crystal  space group  method  volume per atom [A^3/atom]
orthorhombic BTe  Fmm2  PET-MAD-S 1.6+D3(BJ) (machine-learned potential)  20.9